Calculated properties

| Formula | Symmetry | Case | Method | Remark | net spin moment [μ_B/atom] |
|---|---|---|---|---|---|
| Hf1 Ni2 O6 Sr1 | #167 | - | DFT-r2SCAN | - | 0.2 |
| Ge2 Te5 V2 | #156 | - | DFT-PBEsol | - | 0.5 |
| HTT La$_2$NiO$_4$ | - | - | DFT (LDA) | - | 0.1 |
| HgP2Cr2O8 | Fddd | - | PBE+U | - | 0.0 |
| Ge2 K3 O7 V1 | #194 | - | PBE+U | - | 0.2 |
| Al1 Fe1 La2 O6 | #123 | - | WC | - | 0.2 |
| SrMnIn2 | P4/nmm | on the lattice of SrMnBi2 | DFT-PBE | - | 0.0 |
| RuCoPdNi | Pmmm | +3% biaxial strain in the (001) plane | DFT-PBEsol | - | 1.1 |
| Mn2 Pd5 Pt1 | #123 | - | DFT-PBEsol | - | 1.1 |
| ZnV2O4 | I41/amd | +1.2% uniaxial strain along [110] | DFT-PBE | - | 0.0 |
| Hf1 Nb1 O8 V1 Zr1 | #82 | at a pressure of 6 GPa | DFT-r2SCAN | - | 0.2 |
| Co1 Ir1 | #166 | [11$\bar{2}$0] axis strained uniaxially by +0.8% | DFT (LDA) | not the ground state | 0.7 |